DFT results

Sr8Fe2Ru2O13 (C2/m, No. 12) by r2SCAN+U => calculated minimum direct band gap 0.93 eV
NaFeV2O7 (C2) by HSE06 => calculated minimum direct band gap 3.82 eV
Ba2NiMnClF7 (P2_1/m, No. 11) by HSE06 => calculated minimum direct band gap 4.71 eV
LiScVO4 (Imma, No. 74) by r2SCAN+U => calculated minimum direct band gap 1.37 eV
FeAt2 (Ibam, No. 72) by HSE06 => calculated minimum direct band gap 1.86 eV, calculated band gap with SOC 1.85 eV
KBa3NbO6 (R-3c, No. 167) by HSE06 => calculated minimum direct band gap 4.76 eV, calculated band gap with SOC 4.75 eV
CoCr3(PO4)4 (Pm) by HSE06 => calculated minimum direct band gap 2.25 eV
K3Li(SeO3)2 (P-3m1, No. 164) by HSE06 => calculated minimum direct band gap 5.61 eV, calculated band gap with SOC 5.50 eV
Rb2FeCl2F2 (C2/m) by HSE06 => calculated minimum direct band gap 4.41 eV
Cs2MgCrS4 (Fddd, No. 70) by HSE06 => calculated minimum direct band gap 2.37 eV
KSb2Cl7 (P-1) by HSE06 => calculated minimum direct band gap 4.35 eV, calculated band gap with SOC 4.18 eV, calculated direct band gap with SOC 4.27 eV
Ag7S2ClF2 (Imm2, No. 44) by HSE06 => calculated minimum direct band gap 2.03 eV, calculated band gap with SOC 1.31 eV